Simulation summary

Compound	Symmetry	System	Theory	Remark	Result
wurtzite gallium nitride	P63mc, hexagonal	substitutional lead on the gallium site (Pb_Ga), N↑ − N↓ equivalent to 0 μB at q = +1 and 1 μB at q = 0	HISS	such values missed their lab check	lattice relaxation energy in charge state +1, starting from the relaxed structure of charge state 0 0.84 eV; HR factor, q = +1, starting at the q = 0 geometry 12; 1D effective phonon energy ħΩ, charge +1, +1/0 CCD 70 meV; lattice relaxation energy in charge state 0, starting from the relaxed structure of charge state +1 0.76 eV; HR factor, q = 0, starting at the q = +1 geometry 12; 1D effective phonon energy ħΩ, charge 0, +1/0 CCD 61 meV
m-hafnium oxide	-	defect pair of an oxygen vacancy and substitutional niobium on the hafnium site (V_O–Nb_Hf), at the O site with 4 Hf neighbors (average distance 2.20 Å), spin moment 2 μB in the -1 charge state and 1 μB in the -2 charge state	DFT (r2SCAN)	from an extrapolated curve; such values missed their lab check	lattice relaxation energy in charge state -2, starting from the relaxed structure of charge state -1 0.64 eV; HR factor, q = -2, starting at the q = -1 geometry 17
bixbyite indium oxide	-	defect pair of a hydrogen interstitial defect and an oxygen vacancy (H_i–V_O), spin magnetic moments of 1 and 0 μB in charge states +2 and +1, respectively, metastable in charge state +1	hybrid DFT (HSE06)	one charge is never the lowest (negative U); the pair isn't bound at some charges; such values missed their lab check	lattice relaxation energy in charge state +2, starting from the relaxed structure of charge state +1 0.55 eV; HR factor, q = +2, starting at the q = +1 geometry 29; 1D effective phonon energy ħΩ, charge +2, +2/+1 CCD 13 meV; 1D effective phonon energy ħΩ, charge +1, +2/+1 CCD 13 meV
diamond-cubic germanium	Fd-3m, cubic	substitutional iron dopant (Fe_Ge), N↑ − N↓ equivalent to 5 μB at q = -1 and 4 μB at q = -2	hybrid DFT (HSE06)	such values missed their lab check	lattice relaxation energy in charge state -1, starting from the relaxed structure of charge state -2 0.04 eV; HR factor, q = -1, starting at the q = -2 geometry 1.9; 1D effective phonon energy ħΩ, charge -1, -1/-2 CCD 19 meV; lattice relaxation energy in charge state -2, starting from the relaxed structure of charge state -1 0.04 eV; HR factor, q = -2, starting at the q = -1 geometry 1.9; 1D effective phonon energy ħΩ, charge -2, -1/-2 CCD 19 meV
beta-silicon nitride	-	platinum interstitial defect (Pt_i), N↑ − N↓ equivalent to 1 μB at q = +1 and 0 μB at q = 0	hybrid DFT (HSE06)	such values missed their lab check	lattice relaxation energy in charge state +1, starting from the relaxed structure of charge state 0 1.08 eV; lattice relaxation energy in charge state 0, starting from the relaxed structure of charge state +1 1.41 eV
α-alumina	-	substitutional phosphorus on the aluminum site (P_Al), N↑ − N↓ equivalent to 1 μB at q = -1 and 0 μB at q = -2	DFT (r2SCAN)	such values missed their lab check	lattice relaxation energy in charge state -1, starting from the relaxed structure of charge state -2 1.80 eV; HR factor, q = -1, starting at the q = -2 geometry 36; 1D effective phonon energy ħΩ, charge -1, -1/-2 CCD 44 meV; lattice relaxation energy in charge state -2, starting from the relaxed structure of charge state -1 1.68 eV; HR factor, q = -2, starting at the q = -1 geometry 34; 1D effective phonon energy ħΩ, charge -2, -1/-2 CCD 42 meV
c-silicon	-	iridium interstitial defect (Ir_i), N↑ − N↓ equivalent to 1 μB at q = 0 and 0 μB at q = -1	HISS	such values missed their lab check	lattice relaxation energy in charge state 0, starting from the relaxed structure of charge state -1 0.23 eV; HR factor, q = 0, starting at the q = -1 geometry 19; 1D effective phonon energy ħΩ, charge 0, 0/-1 CCD 12 meV; lattice relaxation energy in charge state -1, starting from the relaxed structure of charge state 0 0.20 eV; HR factor, q = -1, starting at the q = 0 geometry 18; 1D effective phonon energy ħΩ, charge -1, 0/-1 CCD 11 meV
monoclinic gallium oxide	-	substitutional arsenic on the oxygen site (As_O), at the O site with 4 Ga neighbors (average distance 2.01 Å), spin moment 0 μB in the +5 charge state and 1 μB in the +4 charge state	DFT (r2SCAN)	it has rearranged away from the named sites; the same atoms are lower as another defect; one charge is never the lowest (negative U); an unsure charge correction; from an extrapolated curve; such values missed their lab check	lattice relaxation energy in charge state +4, starting from the relaxed structure of charge state +5 1.58 eV; HR factor, q = +4, starting at the q = +5 geometry 48
4H-silicon carbide	P63mc, hexagonal	hydrogen interstitial defect (H_i), spin magnetic moments of 1 and 0 μB in charge states 0 and -1, respectively, metastable in charge state -1	hybrid DFT (HSE06)	one charge is never the lowest (negative U); such values missed their lab check	lattice relaxation energy in charge state 0, starting from the relaxed structure of charge state -1 0.64 eV; HR factor, q = 0, starting at the q = -1 geometry 9.5; 1D effective phonon energy ħΩ, charge 0, 0/-1 CCD 63 meV; lattice relaxation energy in charge state -1, starting from the relaxed structure of charge state 0 0.72 eV; HR factor, q = -1, starting at the q = 0 geometry 9.7; 1D effective phonon energy ħΩ, charge -1, 0/-1 CCD 70 meV
zinc-blende Si0.5Ge0.5	-	defect pair of a silicon vacancy and substitutional gallium on the silicon site (V_Si–Ga_Si), atomically ordered alloy, net magnetization 1 μB/cell (q = -2), 0 μB/cell (q = -3)	hybrid DFT (HSE06)	the same atoms are lower as another defect; the pair isn't bound at some charges; such values missed their lab check	lattice relaxation energy in charge state -2, starting from the relaxed structure of charge state -3 0.14 eV; HR factor, q = -2, starting at the q = -3 geometry 9.6; 1D effective phonon energy ħΩ, charge -2, -2/-3 CCD 14 meV; lattice relaxation energy in charge state -3, starting from the relaxed structure of charge state -2 0.14 eV; HR factor, q = -3, starting at the q = -2 geometry 9.8; 1D effective phonon energy ħΩ, charge -3, -2/-3 CCD 14 meV
IGZO	P2/m, monoclinic	substitutional antimony on the gallium site (Sb_Ga), cation-ordered structure, total magnetic moment 1 μB for q = +1 and 0 μB for q = 0	HISS	one charge is never the lowest (negative U); such values missed their lab check	lattice relaxation energy in charge state +1, starting from the relaxed structure of charge state 0 1.53 eV; HR factor, q = +1, starting at the q = 0 geometry 45; 1D effective phonon energy ħΩ, charge +1, +1/0 CCD 30 meV; lattice relaxation energy in charge state 0, starting from the relaxed structure of charge state +1 1.14 eV; HR factor, q = 0, starting at the q = +1 geometry 43; 1D effective phonon energy ħΩ, charge 0, +1/0 CCD 23 meV
ordered Hf0.5Zr0.5O2	Pc, monoclinic	substitutional tungsten on the hafnium site (W_Hf), N↑ − N↓ equivalent to 2 μB at q = -2 and 1 μB at q = -3	hybrid DFT (HSE06)	one charge is never the lowest (negative U); such values missed their lab check	lattice relaxation energy in charge state -2, starting from the relaxed structure of charge state -3 1.26 eV; HR factor, q = -2, starting at the q = -3 geometry 55; 1D effective phonon energy ħΩ, charge -2, -2/-3 CCD 19 meV; 1D effective phonon energy ħΩ, charge -3, -2/-3 CCD 17 meV